Simulation summary

## Y2Hf2Zr3Ti (space group Fmm2)
GGA-PBE results
density of electronic states g(E) within roughly 0.4 eV on either side of the Fermi level: 1.162 states/eV per atom
mixing enthalpy with respect to Pmm2 YHfZr2 and Pmm2 YHfTi2: 8.719 meV per atom

## magnesium titanate (MgTiO3) (space group C2/m), (001)-oriented surface, 5.9 Å thick
DFT-LDA results
electron affinity χ: 3.63 eV

## AuPdSn2 (space group P-3m1), Ge substituting for Pd, 1 in 9
optB88-vdW results
density of electronic states g(E) within roughly 0.4 eV on either side of the Fermi level: 0.417 states/eV per atom

## In5P4As (space group R3m)
MACE-MPA-0 (machine-learned potential) results
second-order elastic constant C44: 23.09 GPa
Voigt-Reuss-Hill Poisson ratio ν_VRH: 0.321
HV (empirical estimate): 4.027 GPa
polycrystalline longitudinal sound velocity: 4.630 km s⁻¹
transverse acoustic velocity vT in polycrystalline form: 2.380 km s⁻¹
Debye temperature from elastic constants: 263.7 K

## barium zirconate (BaZrO3) (space group R-3m), substitutional Bi impurity at the Zr site, 14.3% Bi doping, -2% biaxial strain in the (111) plane
GGA-PBE results
a: 5.860 Å
c-axis lattice parameter: 7.534 Å
mean dopant–neighbour distance over the 6 closest atoms: 2.198 Å
volume change per atom: 1.320 %

## hafnon (hafnium silicate), (110)-oriented surface, 4.6 Å thick
MACE-MPA-0 (machine-learned potential) results
surface energy σ: 1.23 J/m²

## Al6AsP2Sb3 (space group Cm)
PW91 results
harmonic average of the effective mass of holes over crystal directions: 0.218 m0

## α-V2O5 (space group Pmmn), (010) surface, 5.8 Å film
GGA-PBEsol results
ionization potential (IP): 6.67 eV